With ωB97X-D3(BJ), we obtain for the gas-phase protonolysis TS for RuF₅ + (CH₃)₃CNH₂ → Ru((CH₃)₃CNH)F₄ + HF (quartet path) a r_Ru–F (breaking bond) of 2.19 Å, a breaking-bond Ru-F MBO of 0.37, a r_H–N (breaking bond) of 1.71 Å, a breaking-bond H-N MBO of 0.12, a length of the forming Ru–N bond of 1.94 Å and a Mayer's bond order for the nascent ruthenium-nitrogen bond of 0.96.
With ωB97X-D3(BJ), we obtain for the gas-phase protolysis RuF5 + HI → RuF4I + HF a r(Ru–F) of the reacting bond in the first reactant of 1.83 Å, a BO_Mayer(Ru–F) of the reacting bond in reactant 1 of 0.89, a Hirshfeld stockholder charge of the first reactant's ruthenium atom of 1.02 e, a length of the reacting H–I bond in the second reactant of 1.61 Å and a Mayer bond order of the reacting H-I bond in the second reactant of 0.99.
With ωB97X-D3(BJ), we obtain for the protolytic elimination of HF from RuOF₃I + HI to form RuOF₂I₂ in the gas phase a r(Ru–F) of the reacting bond in the first reactant of 1.83 Å, a BO_Mayer(Ru–F) of the reacting bond in reactant 1 of 0.78, a Hirshfeld stockholder charge of the first reactant's ruthenium atom of 0.83 e, a length of the reacting H–I bond in the second reactant of 1.61 Å and a Mayer bond order of the reacting H-I bond in the second reactant of 0.99.
Calculations on the gas-phase RuF₅···SiCl₄ adduct formed prior to ligand exchange to RuClF₄ and SiCl₃F (quartet state) with ωB97X-D3(BJ) yield a Ru–F separation for the bond that undergoes scission in the reaction of 1.84 Å, a Mayer bond order (MBO) of the Ru–F bond cleaved during the reaction of 0.82, a Si–Cl separation for the bond that undergoes scission in the reaction of 2.10 Å, a Mayer bond order (MBO) of the Si–Cl bond cleaved during the reaction of 0.95, a Ru–Cl distance (bond formed in the reaction) of 2.52 Å and a Mayer bond order for the ruthenium–chlorine bond established in the course of the reaction of 0.49.